rev-vdW-DF2 run on α-cristobalite SiO2(101) with 4.9 single silanols per nm², band of the rock of NH2 bonded to N and Ru (mixed with the twist of NH2 bonded to N and Ru; one mode per cell) at the reacting site after the step O-Ru(EtCp)* + N2H4 → O-Ru(NHNH2)* + EtCpH (earlier: Ru(EtCp)(dmpd) binds at O-H and loses dmpd as Hdmpd; dmpd = 2,4-dimethylpentadienyl), 1.6 nm² cell (remark: such values missed their lab check in r2SCAN+rVV10; the product may have lower forms; less sure, as it couples to atoms that were held) finished: harmonic vibrational frequency = 640 1/cm
r2SCAN ΔSCF on r2SCAN+rVV10 geometries run on AlN(10-10), with one F on each top Al and one H on each top N, Si atom (in ClH2Si; bonded to 2 H and Cl, and to F of the surface) of reacted SiH2Cl2 (split into ClFH2Si (with F from the slab, with no bond to the surface) and Cl (on Al)), surface concentration Γ = 1.08 nm⁻² (remark: its lab check passed, but had no case like this; other products may be lower) finished: binding energy Eb of the silicon 2p3/2 level with respect to the vacuum level of the surface without adsorbates (calibrated to one measured line) = 109.03 eV
PBE0-D3(BJ)/SMD//B3LYP-D4 run on Ge-Ge bond cleavage by F⁻ in the germanium cluster model Ge(GeH3)(OH)2-GeH3 in water, plus 2 explicit H2O, etchant conc. 1 M, proceeding associatively (remark: this method missed its lab check; the change with temperature is unreliable; ωB97M-V's barriers for Ge and SiGe are far above those from measured etch rates) finished: log10 of the Eyring rate constant per bond (s⁻¹) at 80 °C and 1 M etchant = -3.8
r2SCAN on HSE06 geometries run on diamond cubic Si, tin-tellurium pair (Sn_Si–Te_Si), charge +1, spin 1/2, about C3v symmetry, nucleus: Sn with 3 Si at 2.51 to 2.52 Å and 1 Te at 2.83 Å, part of the defect, 4.35 Å from the atom with the most spin (remark: probably depends on the cell's size; the isotropic part lacks core polarization) finished: Fermi contact term of the ¹¹⁹Sn hyperfine interaction = 13.6 MHz, axial component b of the tin-119 hyperfine tensor (A∥ = A_iso + 2b) = -29.9 MHz
r2SCAN with semicore states run on amorphous GaZnO_x (Ga/Zn = 5/1), Ga atom (bonded to 4 O at 1.82 to 1.89 Å), defect-free, melt-quenched sample 8 (remark: such values missed their lab check; a learned potential made the glass) finished: ⁷¹Ga C_Q = 14.7 MHz
rev-vdW-DF2 run on unmodified tungsten (110), ordered monolayer of the thiol C6HF5S (R-SH → RS* + ½ H2, R = pentafluorophenyl), 2.83 molecules/nm², 1 per cell (remark: this kind of calculation missed its lab check; a packing with broken molecules is lower, so the layer may not last) finished: coating thickness t (highest atom of the surface before coating to highest atom of the monolayer, H ignored) = 6.1 angstrom
optB86b-vdW on r2SCAN geometries run on NiSi2 (space group Fm-3m), dissolved Bi, rich limits set by the pure elements or spontaneous vacancies, ignoring other compounds (remark: the same calculation in r2SCAN missed its lab check; this route is in doubt) finished: equilibrium activation energy Q for diffusion via Si vacancies in the Ni-rich limit, measured from its lowest-energy site = 0.63 eV, equilibrium activation energy Q for diffusion via Si vacancies in the Si-rich limit, measured from its lowest-energy site = 1.12 eV
HSE06 on r2SCAN geometries run on F-43m InSb host with nitrogen incorporated at 3.12% of the antimony lattice positions (4.5×10²⁰ cm⁻³), periodically repeated neutral impurity, at the pure host's r2SCAN+rVV10 lattice constants, SOC not included (remark: not checked against measurements; the doped cell's gap is inverted; the doped cell is a semimetal) finished: calculated energy gap between the highest occupied and lowest unoccupied bands of the doped cell on the k-point mesh = 0.000 eV
rev-vdW-DF2 with HSE06 band edges run on sphalerite-type CdTe, magnesium on the cadmium site (Mg_Cd), μi = μi(pure element) for every species (remark: not checked against measurements) finished: formation energy for EF in the middle of the band gap = -0.98 eV, defect charge state q (EF at midgap) = 0.00 e
RPBE run on single Au adatom at a type-A step edge (square microfacet) of Ti(0001) (remark: the same calculation in r2SCAN+rVV10 missed its lab check on barriers) finished: terrace hopping barrier, upper terrace = 0.109 eV, barrier to adatom hopping along the ascending step edge, on the lower terrace side = 0.260 eV, E_hop for descent over the step (from the upper edge) = 0.394 eV, additional step-edge barrier for hopping down, taken as descent saddle energy minus terrace saddle energy = 0.374 eV, exchange barrier for interlayer transport down the step, measured from the upper-edge site = 0.502 eV, step-edge (Ehrlich–Schwoebel) barrier for interlayer exchange, descent saddle minus terrace saddle = 0.481 eV
ωB97X-D3(BJ) run on homogeneous gas-phase protolytic reaction between SnCl3F and HF producing SnCl2F2 and HCl finished: 298 K reaction entropy at 1 bar = 7.2 J/(mol K), ZPE contribution to the enthalpy of reaction = -4.5 kJ mol⁻¹
ωB97M-V//r2SCAN+rVV10 run on sixfold-coordinated site on the α-AlF3 (01-12) surface, reaction Al* + 3 F* + 2 Sn(acac)2(g) → Al vacancy + AlF(acac)2(g) + 2 SnF(acac)(g) at a top Al atom (originally bonded to 6 F), lateral cell area of 1.92 nm² (remark: r2SCAN+rVV10 missed its lab check on which materials etch) finished: energy of the overall reaction per atom removed = 4.05 eV
harmonic transition-state theory on RPBE//rev-vdW-DF2 run on reaction CoCp2* → Co(Cp)* + (Cp)* on Co/Si-terminated CoSi(100) precovered with 1.9 (Cp) per nm², simulation cell of 1.56 nm² in the surface plane (remark: a lower path may have been missed; DFT didn't follow the whole path; may be too fast, as any rise to the separated fragments isn't counted) finished: lg(k_fwd/s⁻¹) at 200 °C = -13.8, lg(k_fwd/s⁻¹) at 300 °C = -9.3, lg(k_fwd/s⁻¹) at 400 °C = -6.1, log10 of the reactive uptake coefficient at 300 °C, excluding site blocking by the layer = -28.2
LAK on r2SCAN geometries run on amorphous GaZnO_x (Ga/Zn = 1/2), O atom (bonded to 1 Ga and 3 Zn; 3.86 Å from the defect) at an O vacancy (charge 0; the missing O was bonded to 1 Ga and 3 Zn; nearest metals Zn at 1.4 Å, Zn at 1.8 Å, Zn at 1.8 Å, Ga at 3.2 Å and Zn at 3.2 Å) (remark: such values missed their lab check; a learned potential made the glass; includes a lasting rearrangement of the glass) finished: ¹⁷O quadrupolar coupling constant C_Q = 1.20 MHz
HISS run on cubic Sc2O3 (space group Ia-3), Mg on Sc's site, on the Sc site with 6 O neighbours at a mean 2.12 Å, net spin 1 μB at charge 0 and 0 μB at charge -1, in a metastable form at charge 0 (remark: the same atoms are lower as another defect; such values missed their lab check) finished: vertical emission energy for radiative electron capture at charge state 0 = 3.89 eV, vertical photoionization energy for hole emission from charge state 0 = 2.77 eV
G0W0@ωB97X-D3(BJ)//ωB97X-D3(BJ) run on gaseous GeCl3(NiPr2), name: trichloro(diisopropylamino)germane (remark: not checked against measurements) finished: ionisation energy of occupied level 19, counted from the highest, degenerate levels grouped = 20.3 eV, ionisation energy of occupied level 20, counted from the highest, degenerate levels grouped = 22.6 eV, ionisation energy of occupied level 21, counted from the highest, degenerate levels grouped = 23.7 eV, ionisation energy of occupied level 22, counted from the highest, degenerate levels grouped = 24.9 eV, ionisation energy of occupied level 23, counted from the highest, degenerate levels grouped = 25.2 eV, ionisation energy of occupied level 24, counted from the highest, degenerate levels grouped = 26.0 eV
PBEsol at r2SCAN's lattice run on α-OSn (space group P4/nmm, no. 129), fluorine-nitrogen pair (F_O–N_O), C2-symmetric defect with net charge 0 finished: ⟨d(N–Sn)⟩ (defect N, 4 neighbors, 72-site cell, 1 k-point) = 2.188 angstrom, ⟨d(F–Sn)⟩ (defect F, 2 neighbors, 72-site cell, 1 k-point) = 2.308 angstrom
HSE06-D3(BJ)//r2SCAN+rVV10 run on diamond (110) face with all other surface sites capped by H atoms, reaction H(g) + CH3* → CH2* + H2(g) (abstraction by a radical) at a surface C atom, H on an adjacent C, 1.07 nm² surface cell (remark: r2SCAN+rVV10 missed its lab check on barriers) finished: activation barrier relative to the adsorbed state = 0.17 eV, relative energy of the transition state (zero = separated reactants) = 0.13 eV, reverse reaction barrier relative to the adsorbed product state = 0.59 eV, effective energy barrier including the desorption step (largest climb from any state to any later state) = 0.17 eV
harmonic transition-state theory on rev-vdW-DF2 run on reaction Hf(cyclo[CCHCHCHCH])(N(CH3)2)3* → Hf(N(CH3)2)3* + cyclo[CCHCHCHCH]* on Hf/N-terminated HfN(100) (remark: this method missed its lab check on barriers; no saddle was found on the path) finished: common logarithm of the rate constant of the back reaction in s⁻¹ per site, at 300 °C and unit coverages = 13.1
PBEsol on HSE06 geometries run on hexagonal La2O3, aluminum-vacancy pair (Al_La–Va_O), charge -2, spin 1, on the O site with 4 La at a mean 2.39 Å, about C1 symmetry, nucleus: La with 6 O at 2.35 to 2.84 Å, 3.83 Å from the atom with the most spin (remark: hardly checked against measurements for such a metal; the ground state is unsure; probably depends on the cell's size; the orbital term is left out, and may be large; the isotropic part lacks core polarization) finished: A_iso(¹³⁹La) = 58.9 MHz, axial component T of the ¹³⁹La A-tensor (A∥ = a_iso + 2T) = 3.07 MHz
DFT-r2SCAN run on F_O in a-InGaZnO4, O site, original bond lengths 1.91 Å (Zn) and 2.16, 2.16, 2.29 Å (In) (remark: a learned potential made the glass; not checked against measurements; one site in one model) finished: Fermi level, counted upwards from the conduction band minimum, at which the ion takes two electrons and parts into a neutral O vacancy and a distant ion (charge +1) = 0.90 eV
r2SCAN+rVV10 run on S-covered Ru(10-10) at a coverage of 17.4 S atoms/nm², starting from the clean surface, lateral cell area of 0.92 nm² (remark: a rebuilt layer, which a real surface needn't reach; r2SCAN+rVV10's magnetism here may be an artefact) finished: back bonds broken per computational cell = 31
HSE06 (partly with r2SCAN force constants) + T-matrix and Boltzmann transport run on beta-N4Si3 (space group P6_3/m, no. 176), sodium interstitial (Na_i), [defect] = 1×10²⁰ cm⁻³, q = +1, ignoring scattering from mobile carriers (remark: the same calculation in r2SCAN missed its lab check on dopants that give free carriers; the defect's scattering is probably a little low; this method makes the pure crystal's conductivity far too high; rough, as an atom is too loosely held to be harmonic) finished: in-plane (⊥ c) lattice thermal conductivity at room temperature = 105 W/mK, phonon thermal conductivity parallel to the c-axis at room temperature = 242 W/mK
HSE06 + transition-state theory with r2SCAN prefactors run on hydrogen interstitial defect in a-Sn-Zn-O, Sn/Zn = 1/2, N = 154 atoms, sample 2 (remark: a learned potential made the glass; the activation energy is too high, to judge by measurements on In-Ga-Zn oxides) finished: log10 defect diffusivity (cm²/s), 100 °C, EF at conduction band minimum, trapping at q = -1 = -16.1, log10 defect diffusivity (cm²/s), 200 °C, EF at conduction band minimum, trapping at q = -1 = -12.7, log10 defect diffusivity (cm²/s), 300 °C, EF at conduction band minimum, trapping at q = -1 = -10.5, log10 defect diffusivity (cm²/s), 400 °C, EF at conduction band minimum, trapping at q = -1 = -9.0
DFT-HSE06 run on ordered Mg0.75Cd0.25Te (space group P-43m, no. 215), silicon on the tellurium site (Si_Te), ordered phase of the alloy finished: shortest Si–Te bond length, q = +4 = 2.65 angstrom, displacement of Si from the lattice site in charge state +4 = 2.41 angstrom, shortest Si–Cd bond length, q = +2 = 2.48 angstrom, displacement of Si from the lattice site in charge state +2 = 2.33 angstrom, shortest Si–Cd bond length, q = 0 = 2.58 angstrom, displacement of Si from the lattice site in charge state 0 = 0.10 angstrom
DFT-HSE06 run on complex of one oxygen vacancy and 2 fluorine atoms near the interface of amorphous Al2O3 with the β-Ga2O3(-201) substrate, 0.7 Å deep in a-Al2O3, measured from interface 2 (remark: one site in one model; a lower structure may be missing; includes a wider rearrangement of the stack; not checked against measurements) finished: binding energy (positive if bound) relative to 2 separate atoms of interstitial F 4.5 Å into the β-Ga2O3 (Fermi level at the VBM of β-Ga2O3) = 7.84 eV, binding energy (positive if bound) relative to 2 separate atoms of interstitial F 4.5 Å into the β-Ga2O3 (Fermi level at mid-gap of β-Ga2O3) = 6.86 eV
r2SCAN on PBEsol geometries run on Mo (space group Im-3m), randomly placed In atoms on Mo sites, 12.0 per 100 lattice sites finished: Fermi-level DOS per atom = 0.56 states/(eV atom)
r2SCAN on r2SCAN+rVV10 geometries run on NiSi(010) (clean surface, Pnma indexing, b = shortest axis), C atom (bonded to H, 2 C and Zr; one of 5 alike) of intact adsorbed ZrCp(NMe2)3, surface concentration Γ = 0.44 nm⁻² (remark: the thin slab distorts; the surface is metastable, as it has a lower form; partly dissociated, with a bond stretched by over 18%; a charge-transfer final state, so the main line may lie higher) finished: Bader charge on core-ionised C, counting the hole's positive charge = -1.30 e, extra electrons in the adsorbate's Bader volumes with the core hole relative to the ground state (overestimate of charge transfer) = 0.65
DFT-HSE06 run on complex of one oxygen vacancy and 2 hydrogen atoms near the a-HfO2/a-InGaZnO4 interface, 6.3 Å deep in a-InGaZnO4, measured from interface 1 (remark: one site in one model; a nearby site is lower; a lower state of another sort isn't counted; a lower structure may be missing; the passivant doesn't stay bonded at the defect; includes a wider rearrangement of the stack; its depth differs with its charge; not checked against measurements) finished: EB (positive = exothermic binding) from 2 atomic H, same charge +2 on both sides of the reaction = 5.71 eV
r2SCAN+rVV10 run on ferroelectric orthorhombic (Pca2_1) Hf0.5Zr0.5O2(111) sandwiched between short-circuited Pt(111) electrodes, 6 cation planes thick, ordered alloy, fcc Pt strained to fit the film, abrupt single-domain model, polarization counted from cubic fluorite, with 1/2 O removed for each outermost cation at its top interface, polarized away from the top interface, at the interface that the polarization points away from (remark: not checked against measurements) finished: interfacial separation (outermost film cations to first electrode plane) = 2.60 angstrom, out-of-plane buckling of the electrode's atomic layer adjacent to the film = 0.58 angstrom, net Bader charge on the half of the electrode adjacent to the interface = -3.79 e/nm², Bader atomic charge averaged over the film's outermost O atoms = -1.26 e, Δz_max of the film's O beyond its outermost cations = 0.61 angstrom
DFT-r2SCAN run on amorphous InGaZnO_x (In/Ga/Zn molar ratio 1/3/6), O atom (bonded to 1 In and 3 Zn; 2.61 Å from the defect) at an O vacancy (charge 0; the missing O was bonded to 1 Ga and 3 Zn; nearest metals Zn at 1.4 Å, Ga at 1.6 Å, Zn at 2.4 Å, Zn at 2.6 Å and Zn at 3.3 Å) (remark: such values missed their lab check; a learned potential made the glass; includes a lasting rearrangement of the glass) finished: ¹⁷O quadrupolar coupling constant C_Q = 2.48 MHz, quadrupole asymmetry parameter η = 0.09
DFT-r2SCAN run on NTa (space group P-62m, no. 189), (10-10) facet, ε-phase structure, 18.0 Å slab, with a stepped cut in a cell of 2.91 × 10.40 Å, on one of the slab's two faces, for the N atom 0.46 Å below the outermost atom (remark: r2SCAN probably overstates the clean faces' magnetism; may depend on the slab's thickness) finished: Bader effective charge Q = -1.57 e, minimum N-Ta distance = 1.955 angstrom